Calculated properties

La3N2Br (P63/mmc) was studied in r²SCAN, where its colour CIELAB (L*) equals 42, its colour CIELAB (a*) equals 28, its colour CIELAB (b*) equals -9 and its colour CIELAB (C*) equals 29.

Y3Sc2S7 (yttrium scandium sulfide) (Cm) was studied in r²SCAN, where its colour CIELAB (L*) equals 49, its colour CIELAB (a*) equals -2, its colour CIELAB (b*) equals -9 and its colour CIELAB (C*) equals 9.

Within r²SCAN, Y2Pt4Ga3Sn intermetallic (P-4m2) is found to have a colour CIELAB (L*) of 77, a colour CIELAB (a*) of 0.00, a colour CIELAB (b*) of 8 and a colour CIELAB (C*) of 8.

MgMnPt2 (P4/mmm) was studied in r²SCAN, where its colour CIELAB (L*) equals 79, its colour CIELAB (a*) equals 0.00, its colour CIELAB (b*) equals 5 and its colour CIELAB (C*) equals 5.

Within r²SCAN, MgIrSn (F-43m) is found to have a colour CIELAB (L*) of 81, a colour CIELAB (a*) of 2, a colour CIELAB (b*) of 5 and a colour CIELAB (C*) of 5.

Within r²SCAN, cubic cobalt diselenide (Pa-3) is found to have a colour CIELAB (L*) of 72, a colour CIELAB (a*) of -4, a colour CIELAB (b*) of 4 and a colour CIELAB (C*) of 6.

Within r²SCAN, Sc5PdAl4 (P4/mmm) is found to have a colour CIELAB (L*) of 81, a colour CIELAB (a*) of 0.00, a colour CIELAB (b*) of 4 and a colour CIELAB (C*) of 4.

IrTeSe4 (C2/m) was studied in r2SCAN+rVV10, where its colour CIELAB (L*) equals 78, its colour CIELAB (a*) equals 0.00, its colour CIELAB (b*) equals 2 and its colour CIELAB (C*) equals 2.

LiIr intermetallic (P-6m2) was studied in r²SCAN, where its colour CIELAB (L*) equals 75, its colour CIELAB (a*) equals -3, its colour CIELAB (b*) equals -10 and its colour CIELAB (C*) equals 10.

Within r²SCAN, LaY3 intermetallic (P63/mmc) is found to have a colour CIELAB (L*) of 80, a colour CIELAB (a*) of 0.00, a colour CIELAB (b*) of -2 and a colour CIELAB (C*) of 2.

Within r²SCAN, Sc4SbS3 (P63/mmc) is found to have a colour CIELAB (L*) of 70, a colour CIELAB (a*) of 7, a colour CIELAB (b*) of 16 and a colour CIELAB (C*) of 17.

Within r²SCAN, CrMnNi4Sn2 intermetallic (R-3m) is found to have a colour CIELAB (L*) of 74, a colour CIELAB (a*) of -1, a colour CIELAB (b*) of 13 and a colour CIELAB (C*) of 13.